DFT results

crystal	system	method	closest Cl-Ru approach [Å]	Bader charge of the Cl solute [e]	normal expansion relative to the clean grain boundary [Å]
Cl substituting for Al at the Σ3 (111)[1-10] symmetric tilt grain boundary in CsCl-type RuAl	solute coverage of 1.62 nm⁻²	DFT-r2SCAN	2.36	-0.53	0.02